Computed values

Q: What does r²SCAN give for Fe4CoAl5 [#123]?
A: The volume per atom is 12.3 Å^3/atom.

Q: What does r²SCAN give for Ba2Ag2In [#12]?
A: The principal EFG component V_zz at the In site is -6.92 ×10²¹ V/m², the (V_xx − V_yy)/V_zz at the In site is 0.65, the magnitude of C_Q(In) is 129 MHz and the highest nuclear quadrupole resonance frequency of indium is 20.8 MHz.

Task: estimate the r2SCAN with spin–orbit coupling result for CsCu2ICl2 [#11].
Answer: bandgap (r2SCAN, SOC included) 2.50 eV

Q: What does r2SCAN+rVV10 give for KNbBr6 [#15]?
A: The calculated band gap is 1.66 eV.